DFT results

beta-Si3N4 (P63/m), Se on N's site, charge -2, spin 1/2, on the N site with 3 Si at a mean 1.74 Å, about C1 symmetry by PBEsol on HSE06 geometries (remark: this charge is never the stable one) -> total spin-up minus spin-down population of the N atoms 0.26 electrons, total spin-up minus spin-down population of the Se atoms 0.13 electrons, total spin-up minus spin-down population of the Si atoms 0.61 electrons